We ran DFT-HSE06 on AlSCl (space group Pmn2$_1$) and found that its calculated min. direct gap is 4.92 eV.
When layered VLiO$_2$ (space group R$\bar{3}$m) is calculated with DFT-r2SCAN, the calculated bandgap energy is 0.50 eV.
We ran DFT-HSE06 on BiAuK$_2$ (space group Cmcm) and found that its formation energy from the elements is -0.48 eV atom⁻¹.
When VFeRb$_2$O$_5$ (space group P2$_1$) is calculated with DFT-r2SCAN, the volume is 19.1 Å3/atom.
We ran DFT-HSE06 on BaSiO3 (space group Pna21) and found that its calculated min. direct gap is 6.49 eV.
We ran DFT-HSE06 on Cd$_2$Cs$_5$F$_9$ (space group I4/mmm) and found that its calculated bandgap energy is 6.14 eV.
We ran DFT-r2SCAN on CoNiCa$_2$N$_2$ (space group P4$_2$/mnm) and found that its largest local moment is 1.20 μB, its magnetic polarization J is 0.13 T, its abs((N_↑ − N_↓)/(N_↑ + N_↓)) at E$_F$ is 99 % and its energy by which FM order is favored over the best competing order is 18 meV per magnetic atom.
As measured, Al3Fe (C2/m) has a formation enthalpy of -112.1 kJ/mol (298 K). We ran RPBE on Al$_3$Fe (space group P4$_2$/mnm) (compare: mixture) and found that its RPBE equilibrium volume is 15.95 Å3/atom and its ΔE$_f$ (RPBE) is -0.299 eV atom⁻¹.
We ran DFT-r2SCAN on GdNiGe3 (space group Cmmm) and found that its net magnetization is 0.00 μB per atom.
Measurements on MnO2H2 (P-3m1) find a density of 3.25 g/cm³ (pyrochroite). We ran DFT-PBE on pyrochroite (MnO$_2$H$_2$) (space group P$\bar{3}$m1) and found that its density is 3.15 g/cm³, its energy relative to competing phases is 97 meV atom⁻¹ and its crystal binding energy relative to isolated atoms is 4.03 eV atom⁻¹.
We ran DFT-r2SCAN on BeLiAs (space group R$\bar{3}$m) and found that its formation energy from the elements is -0.54 eV atom⁻¹.
When Sn$_2$Li$_{17}$Ge (space group R$\bar{3}$m) is calculated with DFT-r2SCAN, the net magnetization is 0.00 μB per atom.